Simulation summary

We ran MACE-MPA-0 (machine-learned potential) on MoCoCu2 (P4/mmm) and found that its lowest optical phonon frequency at Γ (imaginary shown as negative) is 71.40 cm^-1.

When C7H7Cl2CuN7 (#2) is calculated with r2SCAN+D3(BJ), the lowest optical phonon frequency at Γ (imaginary shown as negative) is 22.90 cm^-1.

We ran PET-OMat-S (machine-learned potential) on MgNi6Mn (#187) and found that its lowest optical phonon frequency at Γ (imaginary shown as negative) is 121.1 cm^-1.

We ran MACE-MPA-0+D3(BJ) (machine-learned potential) on CuCd2AlTe4 (I-42m) and found that its lowest optical phonon frequency at Γ (imaginary shown as negative) is 37.89 cm^-1.

We ran EAM (force field) on Mg6Mo (#225) and found that its lowest optical phonon frequency at Γ (imaginary shown as negative) is 45.70 cm^-1.

When SnCaCl6 (#149) is calculated with r2SCAN meta-GGA, the lowest optical phonon frequency at Γ (imaginary shown as negative) is 68.66 cm^-1.

When Hg5CdSSe5 (#156) is calculated with GGA-PBEsol, the lowest optical phonon frequency at Γ (imaginary shown as negative) is 16.63 cm^-1.

We ran GGA-PBEsol on AlLaGeN2O2 (#156) and found that its lowest optical phonon frequency at Γ (imaginary shown as negative) is -142.6 cm^-1, its ε_∞ (isotropic average) is 6.833 and its polarization-averaged long-wavelength refractive index is 2.614.

When Ti3LuN4 (#194) is calculated with r2SCAN meta-GGA, the lowest optical phonon frequency at Γ (imaginary shown as negative) is 68.89 cm^-1.

When Ti4CaBa3O10 (#139) is calculated with MACE-MPA-0 (machine-learned potential), the lowest optical phonon frequency at Γ (imaginary shown as negative) is -107.0 cm^-1.

We ran PET-OMAD-S (machine-learned potential) on Sn2ZrHfAs2 (#99) and found that its lowest optical phonon frequency at Γ (imaginary shown as negative) is 18.58 cm^-1.

We ran GGA-PBEsol on Pb2In8AsP3 (#6) and found that its lowest optical phonon frequency at Γ (imaginary shown as negative) is 31.26 cm^-1.

We ran HSE06+D3(BJ) on C8H8N2O2 (#15) and found that its lowest optical phonon frequency at Γ (imaginary shown as negative) is 58.89 cm^-1.

We ran SevenNet-l3i5 (machine-learned potential) on AlSc3Mg2O8 (#166) and found that its lowest optical phonon frequency at Γ (imaginary shown as negative) is 127.1 cm^-1.

When AlCoRuW (#47) is calculated with PET-OMat-S (machine-learned potential), the lowest optical phonon frequency at Γ (imaginary shown as negative) is 72.35 cm^-1.

We ran PET-OMat-S (machine-learned potential) on Rh5Ag2 (#139) and found that its lowest optical phonon frequency at Γ (imaginary shown as negative) is 63.32 cm^-1.